{"formula": "TaOTe", "sg": "Pmn2_1, #31", "case": "at p = 5 GPa", "xc": "r²SCAN", "electronic DOS in a window of about ±0.2 eV centered on the Fermi energy [states/eV per atom]": 0.565}
{"formula": "cubic perovskite RbZnF3", "sg": "Pm-3m", "case": "-1% biaxial strain in the (110) plane", "xc": "HSE06@PBE", "calculated smallest direct gap [eV]": 7.574}
{"formula": "HfNbO4", "sg": "P2_1/m, #11", "xc": "PBEsol", "electronic DOS in a window of about ±0.4 eV centered on the Fermi energy [states/eV per atom]": 0.351}
{"formula": "B1 yttrium nitride", "case": "+1.6% (001) biaxial strain", "xc": "PET-OMat-S (machine-learned potential)", "elastic strain energy [meV/atom]": 7.593, "mean in-plane stress σ_∥ (positive = tensile) [GPa]": 4.973}